Simulation summary

cadmium cyanamide (CdCN2) (space group R-3m, no. 166) by DFT-PBEsol (remark: doubtful: it relaxed to a cell whose proportions differ from the given one's by over 8%) -> C11 119.4 GPa, C12 61.50 GPa, C13 81.27 GPa, C33 264.3 GPa, C44 11.79 GPa
CaMnF6 (space group R-3m) by PET-OMat-S (machine-learned potential) (remark: doubtful: the cell is unstable against strain in DFT) -> C11 12.56 GPa, C12 92.39 GPa, C13 50.59 GPa, C33 136.4 GPa, C44 9.15 GPa
CuPbF6 (space group R-3, no. 148) by PET-OMat-S (machine-learned potential) -> C11 20.12 GPa, C12 13.38 GPa, C13 21.89 GPa, C33 59.14 GPa, C44 -7.73 GPa
KBa2O6At (space group R-3) by PET-MAD-S 1.6 (machine-learned potential) -> C11 96.40 GPa, C12 59.19 GPa, C13 47.68 GPa, C33 103.8 GPa, C44 20.09 GPa
ScNb2Si (space group P4/mmm) by DFT-HSE06 (remark: doubtful: the cell is unstable against strain in DFT) -> C11 152.8 GPa, C12 197.1 GPa, C13 89.23 GPa, C33 234.6 GPa, C44 68.42 GPa
In2Ge2Te7 (space group Fd-3m, no. 227) by MACE-MPA-0 (machine-learned potential) -> C11 24.11 GPa, C12 42.73 GPa, C44 -5.16 GPa
KLiMg2As2 (space group P4mm, no. 99) by PET-OMAD-S (machine-learned potential) (remark: doubtful: the cell is unstable against strain in DFT) -> C11 70.16 GPa, C12 3.53 GPa, C13 8.31 GPa, C33 1.41 GPa, C44 -5.12 GPa
LaScNb2O8 (space group I-4) by SevenNet-0+D3(BJ) (machine-learned potential) (remark: doubtful: the cell is unstable against strain in DFT) -> C11 204.7 GPa, C12 117.4 GPa, C13 79.78 GPa, C33 166.9 GPa, C44 22.71 GPa
CsBrF2 (space group P6_3/mmc, no. 194) by DFT-PBEsol -> C11 18.86 GPa, C12 11.11 GPa, C13 10.39 GPa, C33 15.17 GPa, C44 -0.91 GPa
Zr3InN (space group Pm-3m, no. 221) by HISS -> C11 11.90 GPa, C12 227.1 GPa, C44 -7.27 GPa
V2NbMo (space group P4/mmm, no. 123) by MACE-MPA-0 (machine-learned potential) -> C11 309.7 GPa, C12 128.1 GPa, C13 123.9 GPa, C33 293.3 GPa, C44 -0.76 GPa
MoRuCu (space group I4mm) by DFT-PBEsol (remark: doubtful: the cell is unstable against strain in DFT) -> C11 253.8 GPa, C12 297.6 GPa, C13 198.6 GPa, C33 378.3 GPa, C44 133.4 GPa
MoNi4 (space group R-3m, no. 166) by EAM (force field) -> C11 211.0 GPa, C12 100.0 GPa, C13 72.38 GPa, C33 262.2 GPa, C44 26.24 GPa
CaZnBr2 (space group R-3m, no. 166) by PET-OMAD-S (machine-learned potential) -> C11 20.47 GPa, C12 4.15 GPa, C13 0.89 GPa, C33 10.67 GPa, C44 -0.17 GPa
Sr2GeTe2F2 (space group P-4m2, no. 115) by DFT-PBEsol (remark: doubtful: the cell is unstable against strain in DFT) -> C11 75.25 GPa, C12 26.50 GPa, C13 36.24 GPa, C33 66.27 GPa, C44 -25.99 GPa
PtAgCu2 (space group Fm-3m, no. 225) by EAM (force field) -> C11 107.9 GPa, C12 125.3 GPa, C44 74.13 GPa
TiSiCSn (space group R3m, no. 160) by PET-OMat-S (machine-learned potential) (remark: doubtful: the cell is unstable against strain in DFT) -> C11 104.3 GPa, C12 56.51 GPa, C13 59.67 GPa, C33 242.2 GPa, C44 -79.91 GPa
HgTaPd (space group P4/nmm) by DFT-r2SCAN (remark: doubtful: the cell is unstable against strain in DFT) -> C11 183.6 GPa, C12 99.05 GPa, C13 58.46 GPa, C33 92.53 GPa, C44 -37.26 GPa
Ga4Al3NAs6 (space group R3m) by PET-MAD-S 1.6 (machine-learned potential) -> C11 58.08 GPa, C12 120.9 GPa, C13 36.27 GPa, C33 163.3 GPa, C44 30.64 GPa
Ba2MgB2O6 (space group R-3m, no. 166) by PET-OMAD-S (machine-learned potential) -> C11 189.9 GPa, C12 158.1 GPa, C13 46.03 GPa, C33 83.59 GPa, C44 -21.09 GPa
ZnV2Ga4 (space group I4/mmm) by DFT-PBEsol (remark: doubtful: the cell is unstable against strain in DFT) -> C11 86.97 GPa, C12 157.4 GPa, C13 72.78 GPa, C33 220.2 GPa, C44 63.28 GPa
CaHfN2 (space group I41/amd) by DFT-PBEsol (remark: doubtful: the cell is unstable against strain in DFT) -> C11 389.8 GPa, C12 91.39 GPa, C13 85.45 GPa, C33 348.3 GPa, C44 -44.61 GPa
PtZnSi (space group P4/nmm, no. 129) by SevenNet-0 (machine-learned potential) (remark: doubtful: it relaxed to a cell whose proportions differ from the given one's by over 8%) -> C11 147.0 GPa, C12 88.65 GPa, C13 96.66 GPa, C33 147.7 GPa, C44 12.09 GPa
AuAg2Sn2Sb (space group R-3m) by PET-OMAD-S (machine-learned potential) -> C11 102.0 GPa, C12 65.50 GPa, C13 31.23 GPa, C33 184.5 GPa, C44 -4.31 GPa
Ba2MgO3 (space group P-3m1, no. 164) by DFT-PBEsol (remark: doubtful: the cell is unstable against strain in DFT) -> C11 90.62 GPa, C12 96.75 GPa, C13 61.06 GPa, C33 176.3 GPa, C44 46.07 GPa
RbAlSiO4 (space group I-4, no. 82) by DFT-PBEsol (remark: doubtful: the cell is unstable against strain in DFT) -> C11 128.7 GPa, C12 4.14 GPa, C13 40.27 GPa, C33 97.60 GPa, C44 -55.21 GPa
Ni3Ag3O4 (space group R-3m, no. 166) by DFT-PBEsol (remark: doubtful) -> C11 79.22 GPa, C12 73.24 GPa, C13 47.08 GPa, C33 87.18 GPa, C44 5.70 GPa
KLi2SeCl (space group I4mm, no. 107) by DFT-PBEsol (remark: doubtful: the cell is unstable against strain in DFT) -> C11 47.29 GPa, C12 1.50 GPa, C13 6.27 GPa, C33 24.95 GPa, C44 -5.61 GPa
CaGa2SiP4 (space group I-42m, no. 121) by SevenNet-0 (machine-learned potential) -> C11 94.62 GPa, C12 56.64 GPa, C13 52.43 GPa, C33 48.24 GPa, C44 24.01 GPa, highest zone-center phonon frequency of the computed cell 436.8 cm-1
NaAuZn2Sn (space group I4mm, no. 107) by SevenNet-l3i5 (machine-learned potential) -> C11 32.94 GPa, C12 33.00 GPa, C13 41.20 GPa, C33 93.48 GPa, C44 9.29 GPa
ZnAu2Al (space group P4/mmm, no. 123) by MACE-MPA-0 (machine-learned potential) -> C11 153.5 GPa, C12 82.92 GPa, C13 118.2 GPa, C33 127.7 GPa, C44 31.08 GPa
PtAuAl2 (space group Fm-3m, no. 225) by EAM (force field) -> C11 67.38 GPa, C12 108.7 GPa, C44 41.58 GPa